First-principles data

crystal & space group & system & functional & remark & result \\
\hline
ZrNiGe (zirconium nickel germanide) & #186 & (11-20) facet, 4.1 Å slab & r²SCAN+rVV10 & - & work function 4.45 eV \\
tetragonal scheelite bismuth vanadate & #88 & - & vdW-DF-cx & - & calculated widest gap near the Fermi level 2.188 eV; calculated gap between filled and empty levels 2.188 eV \\
NiV$_{2}$O$_{6}$ (nickel metavanadate) & #38 & (010) facet, 10.7 Å slab & mBEEF & - & net magnetic moment 0.22 μB per atom \\
BaPd$_{4}$Bi$_{2}$ intermetallic & #136 & neutral palladium-on-barium antisite, relative to the pure elements, supercell of 28 atoms & HSE06 & doubtful: it includes the strain energy of another functional's geometry & formation energy 1.82 eV \\
ordered Fe$_{3}$Si$_{0.75}$Ge$_{0.25}$ & #221 & - & PBEsol & - & density 8.003 g/cm³; mean distance to the nearest neighbour 2.394 Å; lattice constant a 5.557 Å; mean distance from Ge to its 8 nearest neighbours 2.431 Å; mean distance from Si to its 8 nearest neighbours 2.398 Å \\
ordered GaTe$_{0.5}$Se$_{0.5}$ & #2 & cadmium substitutional on gallium (site 3 of 4), 1 in every 16 substituted & rVV10 & doubtful & net spin moment of the cell 0.427 μB; largest spin moment on one atom 0.026 μB \\
Co$_{3}$Cu$_{2}$ intermetallic & #8 & platinum substitutional on copper (next to 10 Co and 2 Cu), 1 in every 12 substituted & PET-OMat-S (machine-learned potential) & - & substitution energy -0.63 eV \\
Ge$_{2}$AlTaO$_{6}$ & - & nanosheet & HSE06 & - & calculated widest gap near the Fermi level 3.922 eV; calculated gap between filled and empty levels 3.922 eV \\